Computed values

Task: estimate the LDA result for Zn3CdSe4 [P-43m].
Answer: formation energy referenced to the F-43m phases of ZnSe and CdSe 12.34 meV/atom

Q: What does PBE give for ordered Zn0.5Cd0.5Se [P-4m2, tetragonal]?
A: The formation energy referenced to the F-43m phases of ZnSe and CdSe is 13.02 meV/atom.